First-principles data

Lu2Rh2Sb (Immm) / LDA / density of states within about 0.2 eV of the Fermi level 0.435 states/eV per atom
IrNb2Pt5 (I4/mmm, tetragonal), uniaxial strain ε = -1% along [100] / r2SCAN / density of states within about 0.2 eV of the Fermi level 0.898 states/eV per atom / energy relative to the unstrained cell 1.625 meV/atom / uniaxial stress, positive in tension -3.438 GPa
AuCu2In (I-4m2, tetragonal) / optB88-vdW / density of states within about 0.2 eV of the Fermi level 0.306 states/eV per atom / mean Fermi velocity 10.35 10⁵ m/s
WPt5 (P-62m), at 6 GPa / HSE06 / density of states within about 0.2 eV of the Fermi level 0.783 states/eV per atom
CSiSn (P3m1, trigonal) / v2-sregTM / density of states within about 0.2 eV of the Fermi level 0.333 states/eV per atom
Ag4GeNi4 (I4/mmm, tetragonal) / PBEsol / density of states within about 0.2 eV of the Fermi level 0.928 states/eV per atom / spin polarisation near the Fermi level -10.15 % / shear modulus (Hill average) 41.71 GPa / Young's modulus (Hill average) 114.6 GPa / elastic constant C11 219.2 GPa / elastic constant C12 90.24 GPa
Mg2TiZn6 (P6/mmm, hexagonal) / r2SCAN+D3(BJ)-ATM / density of states within about 0.2 eV of the Fermi level 0.490 states/eV per atom
AuCuDy2 (Fm-3m, cubic) / r2SCAN / density of states within about 0.2 eV of the Fermi level 4.228 states/eV per atom / mean Fermi velocity 0.868 10⁵ m/s / spin polarisation near the Fermi level -87.68 % / largest spin moment on one atom 4.647 μB
NiN (F-43m) / HSE06 / density of states within about 0.2 eV of the Fermi level 0.622 states/eV per atom / mean Fermi velocity 7.360 10⁵ m/s
Mo2Ta3V (P4/mmm, tetragonal) / WC / density of states within about 0.2 eV of the Fermi level 1.070 states/eV per atom
CoPdSc2 (P4/mmm, tetragonal) / HISS / density of states within about 0.2 eV of the Fermi level 0.342 states/eV per atom / spin polarisation near the Fermi level 31.59 % / largest spin moment on one atom 1.689 μB
As2NbSi2Zr (P4mm, tetragonal) / WC / density of states within about 0.2 eV of the Fermi level 0.272 states/eV per atom
1T-TaSe2 (P-3m1), -1.6% uniaxial strain along [11-20] / BEEF-vdW / density of states within about 0.2 eV of the Fermi level 0.544 states/eV per atom / mean Fermi velocity 4.956 10⁵ m/s / energy relative to the unstrained cell 2.293 meV/atom / uniaxial stress, positive in tension -1.888 GPa
CaCo2O6 (P-31m) / PBEsol / density of states within about 0.2 eV of the Fermi level 0.550 states/eV per atom / spin polarisation near the Fermi level -93.78 % / largest spin moment on one atom 1.118 μB
NiPtSi2 (Pmc21, orthorhombic), constrained to the CoNiSi2 lattice / rev-vdW-DF2 / density of states within about 0.2 eV of the Fermi level 0.243 states/eV per atom
Ca2Ge2La4NO (I4/mmm, tetragonal) / LDA / density of states within about 0.2 eV of the Fermi level 0.668 states/eV per atom
Ge3Mg2 (Pnnm, orthorhombic) / r2SCAN / density of states within about 0.2 eV of the Fermi level 0.302 states/eV per atom
Ge2Ir (Fm-3m, cubic) / WC / density of states within about 0.2 eV of the Fermi level 0.404 states/eV per atom
InAl2P2Bi (P3m1), on the lattice of InAl2P2Sb / r2SCAN / density of states within about 0.2 eV of the Fermi level 0.182 states/eV per atom
GaZn3 (R-3m, rhombohedral) / PBEsol / density of states within about 0.2 eV of the Fermi level 0.268 states/eV per atom / mean Fermi velocity 11.64 10⁵ m/s / Drude plasma energy (mean over directions) 10.50 eV / Drude plasma energy (in the basal plane) 11.19 eV / Drude plasma energy (along c) 8.943 eV / resistivity times mean free path, ρλ (mean over directions) 6.777 10⁻¹⁶ Ω m²
CdSe2Sn (P4/mmm, tetragonal) / r2SCAN / density of states within about 0.2 eV of the Fermi level 0.170 states/eV per atom
FeTaF6 (Fm-3m), +2% uniaxial strain along [001] / r2SCAN+rVV10 / density of states within about 0.2 eV of the Fermi level 0.626 states/eV per atom / spin polarisation near the Fermi level -100 % / largest spin moment on one atom 3.416 μB / energy relative to the unstrained cell -2.000 meV/atom / uniaxial stress, positive in tension 1.988 GPa
hexagonal diamond Sn (P63/mmc), -1.5% biaxial strain in the (0001) plane / LDA / density of states within about 0.2 eV of the Fermi level 0.075 states/eV per atom
Co2NbPt (Fm-3m, cubic) / LDA / density of states within about 0.2 eV of the Fermi level 1.510 states/eV per atom / mean Fermi velocity 1.968 10⁵ m/s / spin polarisation near the Fermi level -48.59 % / largest spin moment on one atom 0.374 μB
GeNV2 (P63/mmc, hexagonal), constrained to the Ti2GeN lattice / r2SCAN / density of states within about 0.2 eV of the Fermi level 0.977 states/eV per atom
As2CaOs2 (I4/mmm, tetragonal) / LDA / density of states within about 0.2 eV of the Fermi level 0.332 states/eV per atom
Cd2La3Zn (P4/mmm, tetragonal), constrained to the La3ZnIn2 lattice / HSE06 / density of states within about 0.2 eV of the Fermi level 0.914 states/eV per atom
C4Cr2SiTi (P3m1, trigonal) / PBEsol (remark: doubtful: the average over energy may be far from the value at the Fermi level itself, and can even change the other way) / density of states within about 0.2 eV of the Fermi level 0.414 states/eV per atom
Al3Mn2Ni (P4/mmm, tetragonal) / PBEsol+SOC / density of states within about 0.2 eV of the Fermi level 0.494 states/eV per atom / largest spin moment on one atom 2.134 μB / largest orbital moment on one atom, in size 0.029 μB
ZnSc2O (R3m) / PBEsol / density of states within about 0.2 eV of the Fermi level 0.760 states/eV per atom / mean Fermi velocity 2.339 10⁵ m/s / shear modulus (Hill average) 27.00 GPa / Young's modulus (Hill average) 74.49 GPa / elastic constant C11 161.9 GPa / elastic constant C12 89.34 GPa
Ga2Rh3Y (P6/mmm, hexagonal) / rev-vdW-DF2 (remark: doubtful) / density of states within about 0.2 eV of the Fermi level 0.600 states/eV per atom
HTi2 (C2/m, monoclinic) / r2SCAN / density of states within about 0.2 eV of the Fermi level 1.014 states/eV per atom / mean Fermi velocity 3.566 10⁵ m/s / Drude plasma energy (mean over directions) 5.637 eV / resistivity times mean free path, ρλ (mean over directions) 5.985 10⁻¹⁶ Ω m²